DFT results

r2SCAN on HSE06 geometries run on α-Al2O3 (R-3c, no. 167), nearest-neighbor Zn_Al–N_O pair, defect charge -1, electron spin 1/2, point symmetry ~C1 finished: net unpaired spin on all aluminum atoms combined = 0.00 electrons, net unpaired spin on all nitrogen atoms combined = 0.77 electrons, net unpaired spin on all oxygen atoms combined = 0.17 electrons, net unpaired spin on all zinc atoms combined = 0.05 electrons